compound  system  theory  remark  ΔEf w.r.t. 0.5 SrTiO₃ + 0.5 LaScO₃ (both perovskite) [meV per formula unit]
a (001) superlattice of perovskite SrTiO3 and LaScO3  1 and 1 cation planes in turn, stress-free  HSE06 on r2SCAN+rVV10 geometries  not checked against measurements  91.2